At the GGA-PBEsol level, Mg2STe [P1] shows a heat of formation of -1.1 eV per atom.

At the LDA level, CrCu5 [C2/m] (remark: doubtful: it includes the strain energy of another functional's geometry) shows a heat of formation of 0.3 eV per atom.

At the r2SCAN+D3(BJ) level, HgBr2 [Cmc21] (at 1.5 GPa) (remark: doubtful) shows a ΔV/V0 of -9.498 %.

At the rev-vdW-DF2 level, Hf2TiTe6 [C2/m] ((100) in-plane biaxial strain of +2%, no out-of-plane cell relaxation) shows a calculated band-gap energy of 0.0 eV.